First-principles data

Formula & Case & Method & Remark & Newly formed Al-N bond length in the product [Å] \\
\hline
a-Si₃N₄ with 4.3 NH₂/nm² and 4.3 NH/nm² & reaction N-H* + AlHMe2 → N-AlHMe* + CH4 (AlHMe2 = hydridodimethylaluminium), 1.16 nm² periodic slab model & r2SCAN+rVV10 & its edge-sharing tetrahedra may be unusually reactive; one patch of a glass that a learned potential made; the slab has a lower form & 1.86 \\